| Formula | Symmetry | System | Functional | Remark | Result |
|---|---|---|---|---|---|
| cubic ScPtAgIn | F-43m, no. 216 | (110) surface, 4.7 Å thick film | r2SCAN+SOC | doubtful: it includes the strain energy of another functional's geometry | surface energy 1.13 J/m2 |
| Ta6Al7 | R-3m | (10-11) surface, 13.1 Å film | HISS | - | density of states within about 0.2 eV of the Fermi level 0.467 states/eV per atom |
| monoclinic Cu₂AlS₃ | Cc, no. 9 | Pb-on-Al substitution (PbAl), site fraction 1/6 | r2SCAN+SOC | - | density of states within about 0.4 eV of the Fermi level 0.476 states/eV per atom |
| orthorhombic PdAu₆In | Fmmm, no. 69 | - | r2SCAN meta-GGA | - | density of states within about 0.4 eV of the Fermi level 0.313 states/eV per atom |
| monoclinic CsTaI₆ | C2/c, no. 15 | - | DD-RSH-CAM | - | calculated widest gap near the Fermi level 2.152 eV; calculated gap between filled and empty levels 2.152 eV |
| monoclinic Ga₆NP₂As₃ | C2, no. 5 | neutral As vacancy (VAs) (site 3 of 3), 36 atoms/cell | r2SCAN meta-GGA | - | calculated gap between filled and empty levels 0.000 eV |
| Rh2NiGa3 | P4/mmm | - | MACE-MPA-0 (machine-learned potential) | without LO-TO splitting | highest zone-center phonon frequency 212 cm-1 |
| VPt3 | Pm-3m | Hf substituting for V, 1 in 8 | MACE-MPA-0 (machine-learned potential) | - | substitution energy -2.17 eV |